DFT results

With rev-vdW-DF2//r2SCAN+rVV10, we obtain for the etch step *Si + *NH2 + HBr(g) → *Si-Br + NH3(g) (HBr turning NH2 into NH3; once the site has reacted with 2 HBr) on adsorbate-free β-Si<sub>3</sub>N<sub>4</sub>(0001) (A<sub>cell</sub> = 1.50 nm²) (remark: not checked against measurements; a ligand bridges two atoms, which the equation doesn't show; includes a rearrangement after desorption; the surface is metastable, as it has a lower form) a desorption energy E<sub>des</sub> of the volatile product of 1.79 eV.